Calculated properties

Calculations on Bi2Se (P-3m1) (+1% biaxial strain in the (10-10) plane) with PBE (remark: doubtful) yield a density of states within about 0.4 eV of the Fermi energy of 0.466 states/eV per atom and a strain energy E_s of 0.801 meV/atom.
Calculations on ZrTiNb2N4 (R3m) with MS2 yield a calculated VBM–CBM gap of 0.00 eV.